Calculations on monoclinic TiPtS2Se2 (space group C2/m) with MACE-MPA-0 (machine-learned potential) (remark: doubtful: it includes the strain energy of another functional's geometry) yield a formation energy per atom of -0.67 eV atom⁻¹.
Calculations on orthorhombic RbKSe3 (space group Cmc2_1) with DFT (PBEsol) yield a formation energy per atom of -0.80 eV atom⁻¹.
With DFT (PBEsol), we obtain for GeSc2Te4 (space group I-4m2) a formation energy per atom of -0.82 eV atom⁻¹.
With PET-MAD-S 1.6 (machine-learned potential), we obtain for Hf5SiN8 (space group R-3m) a formation energy per atom of -1.63 eV atom⁻¹.
With PET-OMat-S (machine-learned potential), we obtain for W2CoGa (space group Fm-3m) a formation energy per atom of 0.38 eV atom⁻¹.
Calculations on monoclinic ordered HgS0.5Se0.5 (space group Cm) with DFT (PBEsol) yield a formation energy per atom of -0.18 eV atom⁻¹.
With DFT (PBE), we obtain for monoclinic ordered In0.75Ga0.25As (space group Cm) a formation energy per atom of -0.24 eV atom⁻¹.
With MACE-MPA-0+D3(BJ) (machine-learned potential), we obtain for tetragonal BaCaHf2O6 (space group I-42m) a formation energy per atom of -3.59 eV atom⁻¹.
Calculations on monoclinic LuGa2AlO6 (space group Cm) with DFT (PBEsol) yield a formation energy per atom of -2.66 eV atom⁻¹.
With revPBE, we obtain for rhombohedral SrAl2HfO6 (space group R32) (remark: doubtful: it includes the strain energy of another functional's geometry) a formation energy per atom of -2.75 eV atom⁻¹.
With DFT (LDA), we obtain for rhombohedral PbHfCSn (space group R3m) a formation energy per atom of 0.27 eV atom⁻¹.
With MACE-MPA-0 (machine-learned potential), we obtain for rhombohedral Mg2BiCl (space group R3m) a formation energy per atom of -0.61 eV atom⁻¹.